tetragonal PtFe<sub>4</sub>Ti<sub>5</sub> (P4/mmm, no. 123) by DFT (r2SCAN) => intraband plasma frequency 4.59 eV, Fermi velocity v<sub>F</sub> (rms) 4.29 ×10⁵ m/s, resistivity–mean free path product (ρλ) 11.3 ×10⁻¹⁶ Ω m², smallest principal plasma frequency 3.89 eV, maximum plasma energy ħω_p 4.90 eV, product of bulk resistivity and mean free path (ρ<sub>0λ</sub>) along the optimal axis 9.67 ×10⁻¹⁶ Ω m²